Computed values

Q: What does LDA give for Mg6Se2STe3 (space group P-62m) (remark: doubtful: it includes the strain energy of another functional's geometry)?
A: The mixing enthalpy with respect to P-6m2 Mg2STe and P-6m2 Mg2SeTe is -0.243 meV atom⁻¹.